Calculated properties

Compound; System; Functional; Remark; ΔE, separated reactants → adsorbed products [eV]
amorphous SiO2 with 4.1 OH/nm²; "reaction O-[C3H9Si]* + NiCp2 → O-Ni(C5H5)* + [C3H9Si]C5H5 (NiCp2 = bis(cyclopentadienyl)nickel) at a full inhibitor layer of (dimethylamino)trimethylsilane (bound by SiMe3(NMe2) + H* → SiC3H9* + C2H7N; 2.8 per nm²), A = 1.45 nm² per cell"; rev-vdW-DF2//r2SCAN+rVV10; "not checked against measurements; its electronic state is in doubt; one patch of a glass that a learned potential made; the slab has a lower form"; 1.91
clean Ru(0001); "reaction HfCl4 → HfCl3* + Cl* at a full inhibitor layer of 1-hexene (bound by BuCHCH2 → C6H11* + ½ H2; 4.4 per nm²), A = 1.57 nm² per cell"; r2SCAN+rVV10; "not checked against measurements; the inhibitors move aside, over an unknown barrier"; -0.54